Computed values

When Ra2Ca2Bi2S [I4/mmm] is calculated with r2SCAN+rVV10, the electron effective mass m* is 0.27 m_0.
We ran r2SCAN meta-GGA on CdIn2GeN4 [I-42m] and found that its electron effective mass m* is 0.08 m_0.